Computed values

compound; space group; case; theory; remark; hole mass in HSE06, in the heaviest direction [mₑ]
monoclinic Rb₂CdZnH₂Te₂; P2₁/m; carriers: holes; HSE06; or more; 50
AgGaSi3H2Br2Cl; P-1; -; HSE06; or more; 50